First-principles data

| Crystal | Space group | Case | Functional | Result |
|---|---|---|---|---|
| Mg5Zn2O7 | R-3m | +3% uniaxial strain along [11-20] | PBEsol | strain energy per atom 6.482 meV/atom; tension-positive uniaxial stress 7.356 GPa |
| zinc-blende InSb | F-43m | +2% uniaxial strain along [110], other dimensions held | MACE-MPA-0 (machine-learned potential) | strain energy per atom 3.009 meV/atom; tension-positive uniaxial stress 1.316 GPa |
| Ga3AlAs4 | P3m1 | +0.75% uniaxial strain along [0001] | GFN1-xTB (tight binding) | strain energy per atom 0.437 meV/atom; tension-positive uniaxial stress 0.785 GPa |
| Cd4TeSSe2 | P3m1 | ε_biax = +3% in the (0001) plane, all other strains zero | PET-MAD-S 1.6 (machine-learned potential) | strain energy per atom 16.30 meV/atom; mean in-plane stress σ_∥ (positive = tensile) 2.751 GPa |
| ordered Mg0.5Zn0.5O | R-3m | ε_biax = -4.5% in the (0001) plane, all other strains zero | rev-vdW-DF2 | strain energy per atom 54.42 meV/atom; mean in-plane stress σ_∥ (positive = tensile) -21.54 GPa |
| H2MnFeO4 | Pmc21 | uniaxial strain ∥ [010]: -1.5%, transverse dimensions constant | PET-OMat-S (machine-learned potential) | strain energy per atom 1.073 meV/atom; tension-positive uniaxial stress -2.620 GPa |
| Li2TaNbO6 | C2 | -1% equibiaxial strain in (100) | SevenNet-0 (machine-learned potential) | strain energy per atom 0.939 meV/atom; mean in-plane stress σ_∥ (positive = tensile) -1.226 GPa |
| WTiO4 | Pmn21 | under +1.2% shear between [010] and [001] | PBE | strain energy per atom 1.136 meV/atom; shear stress σ_s 2.724 GPa |